Calculated properties

a-SiO2 slab with 4.1 surface OH per nm², reaction aniline → NHPh* + H* (by N-H scission, opening one of the surface's Si-O bonds), surface cell area 1.45 nm², p = 10 Pa by transition-state theory on rev-vdW-DF2//r2SCAN+rVV10 (remark: this method missed its lab check on sticking probabilities; one patch of a glass that a learned potential made; the slab has a lower form; with estimated vibrations) -> log10 of the first-order rate constant for reaction of the adsorbed species, in s⁻¹, at 250 °C -4.9
surface reaction cyclo[C(CH2CH3)CH(O)CHCHCHCH](ads) → cyclo[C(CH2CH2)CH(O)CHCHCHCH](ads) + H(ads) on Ru(10-15) by optB88-vdW//rev-vdW-DF2 (remark: not checked against measurements) -> ΔE of reaction with adsorbates at infinite separation -0.32 eV
gaseous C6HF5⁺, doublet, cation of: pentafluorobenzene by ωB97X-D3(BJ) -> zero-point vibrational energy (ZPVE) 1.643 eV
beryllium-doped InAs (F-43m) with a dopant concentration of 2.8×10²⁰ atoms/cm³ (1.56% of the indium replaced), periodic impurities in the neutral charge state, lattice vectors from r2SCAN+rVV10 before doping by r²SCAN (remark: not checked against measurements) -> ⟨Δa/a⟩ expected on full cell relaxation -0.252 %, linear lattice dilation per unit dopant density -9.07 Å^3, calculated bandgap variation arising from impurity-induced lattice strain alone 0.042 eV